Calculated properties

Q: What does harmonic transition-state theory on RPBE//rev-vdW-DF2 give for dissociation of adsorbed CH2OH into adsorbed CH2 and OH on the (110) surface of tetragonal MoSi2, Mo/Si-terminated?
A: The log10 of the forward rate constant in s⁻¹ at 200 °C is 8.9, the log10 of the forward rate constant in s⁻¹ at 300 °C is 9.7, the log10 of the forward rate constant in s⁻¹ at 400 °C is 10.2 and the base-10 logarithm of the per-site reverse rate constant in s⁻¹ at 300 °C and unit coverages is -0.7.

Q: What does r²SCAN+rVV10 give for the reaction Se-Se + HCl → Se-Cl + H-Se of one molecule with one Se-Se bond in amorphous-phase As2Se3 (typical homopolar bond of 2.33 Å, target Se with 1 Se and 1 As neighbours, departing Se with 1 Se and 1 As neighbours, making 108° with the bond) (remark: a learned potential made the glass; the highest of 2 saddles; a higher saddle may lie on the way)?
A: The transition-state ΔZPE with respect to the free molecule and the bare glass is 0.03 eV.

Task: estimate the HSE06 on r²SCAN geometries result for InAlP2, P-4m2 phase, with 3.12% of P replaced by Si (6.8 × 10^20 cm^-3) (ordered alloy, neutral dopants in a periodic supercell, undoped r2SCAN lattice parameters, without SOC) (remark: not checked against measurements; one dopant per cell can't show mixed charge states).
Answer: free carriers per dopant in the host bands 0.00

Q: What does r²SCAN on HSE06 geometries give for the O vacancy next to Ga at the Mg position in magnesia in Fm-3m, #225 (charge 0, spin 1/2, about C4v symmetry, nucleus: Ga with 5 O at 2.23 to 2.34 Å, part of the defect and with the most spin) (remark: the isotropic part lacks core polarization; in a test radical the isotropic part was over 25% off the all-electron value)?
A: The isotropic hyperfine parameter a(⁶⁹Ga) is 5274 MHz and the b(⁶⁹Ga) (axial hf term, A∥ = a + 2b) is -7.10 MHz.